Calculated properties

* Al (aluminium) (space group No. 225), random distribution of Ta on the Al sublattice, 12.0 for every 100 atomic sites of the perfect crystal: GGA-PBEsol D_calc 4.67 g cm⁻³, ΔV/V0 vs. the defect-free crystal with equal site count (uncertainty ≥ 0.5 percentage points) -0.2 %
* Ir (iridium) (space group No. 225), random distribution of Br on the Ir sublattice, 2.9 for every 100 atomic sites of the perfect crystal: GGA-PBEsol D_calc 22.1 g cm⁻³, ΔV/V0 vs. the defect-free crystal with equal site count (uncertainty ≥ 0.5 percentage points) 0.9 %
* polar orthorhombic HfO2 (No. 29) with La on 12.5% of cation sites, filling adjacent cation planes perpendicular to the b axis one after another, and compensating vacancies on 3.12% of O sites, σ = 0, Hf28La4O62 supercell: r²SCAN+rVV10 density (ρ) 9.847 g cm⁻³, effective polar optical phonon frequency 282 cm-1